Calculated properties

Ge₃SSe₅ (No. 157)
functional: r²SCAN+D3(BJ)
Voigt–Reuss–Hill shear modulus: 23.15 GPa
E_Hill: 57.84 GPa
elastic constant C11: 140.0 GPa
elastic constant C12: 39.74 GPa
elastic constant C13: 12.38 GPa

Co2VSi2 (I4/mmm)
functional: PET-OMat-S (machine-learned potential)
Voigt–Reuss–Hill shear modulus: 61.17 GPa
E_Hill: 165.5 GPa
elastic constant C11: 254.9 GPa
elastic constant C12: 167.7 GPa
elastic constant C13: 132.2 GPa
elastic constant C33: 315.9 GPa

BeZn3Se4 (I-42m)
functional: PET-MAD-S 1.6 (machine-learned potential)
Voigt–Reuss–Hill shear modulus: 34.95 GPa
E_Hill: 88.67 GPa
elastic constant C11: 94.40 GPa
elastic constant C12: 48.12 GPa
elastic constant C13: 48.77 GPa
elastic constant C33: 93.97 GPa

RbMg₄Bi₃ (No. 123)
functional: PET-OMAD-S+D3(BJ) (machine-learned potential)
Voigt–Reuss–Hill shear modulus: 15.41 GPa
E_Hill: 39.10 GPa
elastic constant C11: 59.06 GPa
elastic constant C12: 13.90 GPa
elastic constant C13: 15.47 GPa
elastic constant C33: 46.69 GPa

MgNiC2 (P4/nmm)
functional: PET-OMat-S (machine-learned potential)
Voigt–Reuss–Hill shear modulus: 54.91 GPa
E_Hill: 145.1 GPa
elastic constant C11: 237.9 GPa
elastic constant C12: 81.65 GPa
elastic constant C13: 79.64 GPa
elastic constant C33: 260.7 GPa

Hf₃Ga₂ (No. 127), on the lattice of Hf3Si2
functional: SevenNet-l3i5 (machine-learned potential)
Voigt–Reuss–Hill shear modulus: 46.05 GPa
E_Hill: 126.7 GPa
elastic constant C11: 235.5 GPa
elastic constant C12: 151.3 GPa
elastic constant C13: 150.6 GPa
elastic constant C33: 174.3 GPa

LaCuCdAs₂ (No. 156)
functional: PET-OMAD-S (machine-learned potential)
Voigt–Reuss–Hill shear modulus: 12.61 GPa
E_Hill: 35.16 GPa
elastic constant C11: 116.8 GPa
elastic constant C12: 42.13 GPa
elastic constant C13: 37.41 GPa
elastic constant C33: 60.52 GPa

W₂IrPtNi₂ (No. 99)
functional: r²SCAN
Voigt–Reuss–Hill shear modulus: 113.5 GPa
E_Hill: 300.2 GPa
elastic constant C11: 479.6 GPa
elastic constant C12: 156.0 GPa
elastic constant C13: 220.8 GPa
elastic constant C33: 378.3 GPa